First-principles data

LuCuO₃ (Pm3̄m), lattice parameters set to LaCuO₃ values / TM / calculated bandgap energy 0.00 eV
Zr₂AuNiCu₂In₂ (P4̄m2) / HISS / calculated bandgap energy 0.00 eV
BaNiO₂ (Cmcm), +2.4% biaxial strain parallel to (100), zero out-of-plane strain / r2SCAN50 / calculated bandgap energy 6.74 eV
Al₂PSb (Pmc2₁) / HSE06 / calculated bandgap energy 1.45 eV